DFT results

C substituting for one Pt atom at a depth of 4.0 Å in Si-terminated PtSi(011), axes b < a < c, C relaxes off the site by BEEF-vdW on rescaled rev-vdW-DF2 geometries (remark: the same calculation in rev-vdW-DF2 missed its lab check on pure metals) => substitution energy of C for Pt (C referenced to gas-phase CH4 minus 2 H2, Pt to solid Pt) 3.93 eV